Simulation summary

According to RPBE at r2SCAN's lattice, a pair made of substitutional Hf on the La site and an interstitial H atom (Hf_{La}–Hᵢ) in A-type lanthana (defect charge 0, O site with coordination number 4, local symmetry Cs) has an average H–La bond length (2 bonds of the defect H, 70-site supercell, single k-point) of 2.480 angstrom.